Ca2AgCu3Sn4 intermetallic (space group P-4m2), neutral Ca monovacancy, 30-atom cell, from the pure elements by GGA-PBEsol (remark: doubtful) → ΔE_f 3.2 eV
In2V2O7 (indium vanadium oxide) (space group C2/m), (110) slab, 15.4 Å film by PBEsol+DMFT → highest long-lived on-site d-electron moment in the paramagnetic (PM) phase 1.102 μB, maximum equal-time d-shell moment 1.828 μB, mass enhancement factor 1.533